Calculated properties

Task: estimate the r2SCAN, of the electrons alone, at long wavelengths result for ZrSn2S6 [C2/m].
Answer: double refraction 0.684 and n 2.713

Task: estimate the DFT (PBEsol) result for Ba$_{3}$Ca$_{2}$Au$_{2}$Te$_{2}$ [R-3m, #166] (wavelength: 633, thickness: 10).
Answer: b* color value (+ yellow, − blue) -14, CIE 1976 a,b chroma 29, fraction of incident solar radiation absorbed by a flat surface 59 %, visible light transmittance of a 10 nm thick film 74 % and energy width of the hyperbolic regime 0.00 eV

Task: estimate the r2SCAN meta-GGA result for SrHF [P4/nmm, #129].
Answer: mean atomic volume 14.2 Å³/atom

Q: What does r2SCAN+rVV10 give for pyrite-type PdSe$_{2}$?
A: The volume-normalized absorption cross-section of a small spherical particle in water, averaged over λ = 700–1350 nm is 9.0 μm² per μm³ and the volume-normalized absorption cross-section of a small spherical particle in water, averaged over λ = 400–700 nm is 20.1 μm² per μm³.

Task: estimate the r2SCAN meta-GGA result for Ga$_{2}$AsSeCl [Pmn2$_{1}$, #31].
Answer: VB1–VB2 splitting at the VBM 0.55 eV, smallest vertical gap to the next band up among states near the conduction band edge 0.58 eV, minimum VB1–VB2 splitting over states near the VBM 0.30 eV and mean in-plane m$_{e}$* (r²SCAN) 0.19 m0

Q: What does DFT (PBEsol) give for Na$_{9}$Ga$_{25}$N$_{25}$ [P3m1, #156]?
A: The ΔH$_{f}$ is -0.46 eV atom⁻¹.

Task: estimate the HSE06 hybrid DFT result for ordered NaSnI$_{1.5}$Br$_{1.5}$ [R3, #146].
Answer: calculated smallest valence-to-conduction band separation at the same k-point 2.33 eV

Task: estimate the r2SCAN meta-GGA result for NaSrBiF$_{6}$ [P3, #143].
Answer: magnetic moment per atom 0.00 μB/atom

Task: estimate the r2SCAN meta-GGA result for Ra3Ga3NbSi2O14 [P321].
Answer: max. k_t² 1.7 %, maximum longitudinal piezoelectric coefficient d$_{33}$ 6.6 pC/N, maximum longitudinal piezoelectric stress coefficient 0.52 C/m2, largest thin-film transverse piezoelectric coefficient e31,f 0.77 C/m2, highest longitudinal piezoelectric g constant 58.5 mV m/N and highest thin-film figure of merit for energy harvesting (e31,f²/ε) 5.5 GPa

Q: What does r2SCAN meta-GGA give for half-Heusler FeTiTe?
A: The mass per unit volume is 7.70 g/cc, the ΔE vs. competing phases is 150 meV/atom and the cohesive energy E$_{c}$ is 4.28 eV atom⁻¹.

Q: What does r2SCAN meta-GGA give for KAl(CN$_{2}$)$_{2}$ [I4/mcm, #140]?
A: The magnetic moment per atom is 0.00 μB/atom.

Q: What does r2SCAN meta-GGA give for Gd2S3-type Y$_{2}$O$_{3}$?
A: The ΔH$_{f}$ is -3.77 eV atom⁻¹.
When Y2O3 (Ia-3) is measured, the formation enthalpy is -1906.7 kJ/mol.